Calculated properties

crystal	space group	system	theory	remark	energy relative to the P2/m order [meV/atom]
Sc5Ga3N8	Cmm2	-	vdW-DF-cx	doubtful: it includes the strain energy of another functional's geometry	-1.428
Ni2GaSnAl	P21/m	-	mBEEF	doubtful: it includes the strain energy of another functional's geometry	4.077
orthorhombic CdLi2O4Pb	#65	-	SevenNet-l3i5 (machine-learned potential)	-	13.89
orthorhombic C4Cr2NbTa	#65	-	optPBE-vdW	doubtful: it includes the strain energy of another functional's geometry	32.60
orthorhombic LaP4ScY2	#74	Imma configuration, 62% heteroatomic pairs	r2SCAN	-	11.32
Sc4AsTeSeS	Imma	Imma order with 100% unlike pairs	HSE06	doubtful: it includes the strain energy of another functional's geometry	4.790
triclinic HfPtSe8Zr2	#1	-	mBEEF	doubtful: it includes the strain energy of another functional's geometry	8.355
orthorhombic CaPbSn2Te4	#74	Imma configuration, 62% heteroatomic pairs	mBEEF	doubtful: it includes the strain energy of another functional's geometry	1.115